First-principles data

Fm-3m TiN(100) on R-3m B6P(10-11) by r2SCAN+rVV10 -> d_min (film–substrate) 2.23 Å, interface dipole barrier -3.12 eV
tetragonal FePt(001)/cubic ZnSe(110) junction by r2SCAN+rVV10 -> d_min (film–substrate) 2.41 Å, interface dipole barrier 0.126 eV
3C-Ag(111)/cubic Rb2PtCl6(111) junction, coincidence cell 3 by r2SCAN+rVV10 -> d_min (film–substrate) 2.64 Å, interface dipole barrier -0.718 eV
hexagonal Hf2S(0001)/cubic VFeSb(110) junction by r2SCAN+rVV10 -> d_min (film–substrate) 2.46 Å, interface dipole barrier 0.433 eV